| Compound | Space group | Theory | Remark | Result |
|---|---|---|---|---|
| alpha-KHF2 | I4/mcm, no. 140 | HSE06 | the highest polar mode's | zone-centre transverse optical phonon frequency 1383 cm-1 |
| NaYbP2S6 | P-1, no. 2 | HSE06+D3 | - | total magnetic moment per atom 0.1 μB/atom |